Calculated properties

Formula & System & Method & Remark & Result \\
\hline
N on O's site in amorphous In-Zn oxide (In:Zn = 1:3) & at an O site originally bonded to Zn at 1.96 Å, Zn at 1.96 Å, Zn at 1.99 Å, In at 2.18 Å & HISS & a learned potential made the glass; not checked against measurements, and a related check on crystals missed; a single hole may be bound too weakly; one site in one model; may include the glass's own relaxation & effective electron–electron correlation energy U 0.49 eV \\
SiH4(a) → SiH3(a) + H(a) on the Mo(110) surface with a preadsorbed chlorine density of 5.3 atoms/nm² & slab cell with a surface area of 1.12 nm² & harmonic transition-state theory on RPBE//rev-vdW-DF2 & the layer rearranges into a higher form than its reference, and a lower one may exist; it may split as it lands & log10 k_fwd (s⁻¹) at 200 °C 13.0; log10 k_fwd (s⁻¹) at 300 °C 13.0; log10 k_fwd (s⁻¹) at 400 °C 13.0 \\
2,2,6,6-tetramethyl-3,5-heptanedione (enol) adsorbed on hydroxylated α-Al2O3(0001), with 15.3 bridging OH per nm² & molecular adsorption, coverage 0.73 nm⁻² & RPBE-D3//r2SCAN+rVV10 & not checked against measurements & adsorption energy (negative if bound) -1.00 eV \\
wurtzite-type Al0.67Sc0.33N(0001) capacitor with Ti-terminated TiN(111) electrodes at zero bias & 8 cation planes in the film, cation-ordered with zigzag chains of the minority species, lattice mismatch taken up by straining the rock-salt TiN, sharp-interface monodomain model & r2SCAN+rVV10 & not checked against measurements; the electrode is strained by up to 5.6% & out-of-plane E-field in the film (negative if depolarizing) 6.0 MV/cm \\